MgKRbH4 (I4mm), neutral Rb on the K site, 63-atom supercell, referenced to the pure elements by DFT (PBEsol) -> defect formation energy 0.0 eV
monoclinic Pd<sub>2</sub>Ag<sub>5</sub> intermetallic (C2/m), Pd<sub>Ag</sub><sup>×</sup> defect (site 1 of 3), 28-atom supercell, Ag-rich conditions by optB88-vdW (remark: doubtful: it includes the strain energy of another functional's geometry) -> defect formation energy 0.0 eV
CsKMg2Sb2 (P4mm), neutral Cs interstitial, 24-atom cell, from the pure elements by DFT (PBEsol) -> defect formation energy 2.0 eV
hexagonal WMoSe<sub>3</sub>Te (P-6m2), v<sub>Se</sub><sup>×</sup> defect (site 1 of 3), 48-atom supercell, elemental reference states by r2SCAN+rVV10 -> defect formation energy 3.4 eV
SnGeSi3 (C2/m), neutral Sn vacancy, 30-atom cell, from the pure elements by AM05 (remark: doubtful: it includes the strain energy of another functional's geometry) -> defect formation energy 1.4 eV
trigonal In<sub>6</sub>N<sub>4</sub>PAs (P3m1), v<sub>In</sub><sup>×</sup> defect (site 3 of 6), 36-atom supercell, elemental reference states by DFT (r2SCAN) -> defect formation energy 0.7 eV
cubic NbMoCr<sub>4</sub> intermetallic (F-43m), Mo<sub>Cr</sub><sup>×</sup> defect, 24-atom supercell, elemental reference states by PET-OMat-S (machine-learned potential) -> defect formation energy 0.4 eV
tetragonal Mg<sub>2</sub>PdGa<sub>8</sub> intermetallic (P4/mmm), v<sub>Ga</sub><sup>×</sup> defect (site 1 of 3), 33-atom supercell, elemental reference states by DFT (PBEsol) (remark: doubtful: a reported test of magnetic order or of stability may not show what is said of it) -> defect formation energy 0.1 eV
tetragonal Sr<sub>2</sub>Au<sub>4</sub>InGa<sub>3</sub> intermetallic (P-4m2), v<sub>Ga</sub><sup>×</sup> defect (4-fold site), 30-atom supercell, elemental reference states by PET-MAD-S 1.6 (machine-learned potential) -> defect formation energy 1.0 eV
cubic Cu<sub>3</sub>AsS<sub>4</sub> (P-43m), Cl<sub>i</sub><sup>×</sup> defect, 32-atom supercell, elemental reference states by hybrid DFT (HSE06) (remark: doubtful: it includes the strain energy of another functional's geometry) -> defect formation energy 1.6 eV
perovskite-type ScRh<sub>3</sub>B, Rh<sub>i</sub><sup>×</sup> defect, 35-atom supercell, elemental reference states by DFT (PBEsol) -> defect formation energy 3.3 eV
Mg2TiSn (P4/mmm), neutral Ti-on-Mg antisite, 32-atom cell, from the pure elements by r2SCAN+SOC (remark: doubtful: it includes the strain energy of another functional's geometry) -> defect formation energy -0.1 eV